r²SCAN+rVV10 predicts that Cs3KHgSe3 (P31c) has a volume per atom of 38.8 Å3/atom.

r2SCAN meta-GGA predicts that CeNiBN (P4/nmm) has a volume per atom of 12.1 Å3/atom.

r²SCAN+rVV10 predicts that 1T-hafnium(IV) selenide (P-3m1) has a volume per atom of 25.2 Å3/atom.

DFT (PBE) predicts that NiBeB (Cmcm) has a volume per atom of 8.1 Å3/atom.

r2SCAN meta-GGA predicts that NiTlBi3 (P63/mmc) has a volume per atom of 27.6 Å3/atom.

r²SCAN+U+rVV10 gives VO(OH)2 (Imm2) a volume per atom of 8.3 Å3/atom.

r2SCAN meta-GGA gives VCrB3 (Cmcm) (without spin polarization) a volume per atom of 7.9 Å3/atom.

r2SCAN meta-GGA gives Mn4WN5 (P21) a volume per atom of 12.4 Å3/atom.